DFT results

r²SCAN predicts that YbAuIn2 (Cmcm, orthorhombic) has a shear modulus (Hill average) of 34.98 GPa, a Young's modulus (Hill average) of 90.11 GPa, a Poisson's ratio (Hill average) of 0.288, a longitudinal speed of sound in a polycrystal of 3.307 km/s, a transverse speed of sound in a polycrystal of 1.805 km/s and an elastic Debye temperature of 210.2 K.
r²SCAN gives the (1 0 0) surface plane of silver metaborate (AgBO2) (C2/c, monoclinic) (8.7 Å thick layer) an ionization energy of 6.29 eV.
HSE predicts that RbEuS2(11-20) surface (R-3m, rhombohedral) (4.1 Å thick layer) has a computed band gap of 1.45 eV.
PET-OMat-S+D3(BJ) (machine-learned potential) gives a neutral Rb vacancy (site 2 of 2) in Rb2TlInO4 (P2/m) (32-atom cell, from the pure elements) a defect formation energy of 2.81 eV.
GGA-PBEsol predicts that Fe3Co8Ni2 (C2/m) (remark: doubtful) has a density of states within about 0.4 eV of the Fermi level of 1.113 states/eV per atom.
GGA-PBEsol gives Ru3Pt2Ag (Cm, monoclinic) a volume of 14.4 Å³/atom.
HSE gives InAu2Sb (Pm) a density of states within about 0.4 eV of the Fermi level of 0.346 states/eV per atom.
TASK predicts that HfZr5Ru4(1 1 0) surface (P4/mmm, tetragonal) (9.1 Å thick layer) has a density of states within about 0.2 eV of the Fermi level of 0.606 states/eV per atom.